DFT results

## sinoite (Si2N2O), hydrogen interstitial defect paired with a hydrogen interstitial defect, charge +1, spin 1/2, about C1 symmetry, nucleus: Si with 1 O at 1.61 Å and 3 N at 1.70 to 1.82 Å, 3.35 Å from the atom with the most spin
PBEsol on HSE06 geometries results
remark: this charge is never the stable one; the isotropic part lacks core polarization
Fermi-contact hyperfine coupling a for silicon-29: 1.74 MHz
anisotropic HF interaction constant b for ²⁹Si (defined by A∥ = a + 2b): -0.35 MHz

## amorphous InGaZnO4, O atom (bonded to 2 In and 2 Ga; 3.74 Å from the defect) at interstitial H (charge +1; as a hydroxyl; nearest metals Zn at 2.2 Å, Zn at 2.4 Å, Zn at 2.7 Å, In at 2.7 Å and In at 2.9 Å)
DFT (r2SCAN) results
remark: such values missed their lab check; a learned potential made the glass
¹⁷O quadrupolar coupling constant C_Q: -2.21 MHz
quadrupolar asymmetry parameter η_Q: 0.88